First-principles data

## intermetallic Ca2Pd2Al (space group Immm, no. 71)
r2SCAN meta-GGA results
R(450 nm): 50 %
R(550 nm): 61 %
R(633 nm): 62 %
R(650 nm): 62 %

## NiCu12Au3 (space group P4/mmm)
r2SCAN meta-GGA results
R(450 nm): 57 %
R(550 nm): 66 %
R(633 nm): 71 %
R(650 nm): 71 %